Computed values

With GW (G₀W₀@HSE06), we obtain for wurtsalt ZnZrN2 (P3m1) a calculated max. energy gap near EF of 3.211 eV and a calculated energy of the lowest unoccupied state relative to the highest occupied state of 3.211 eV.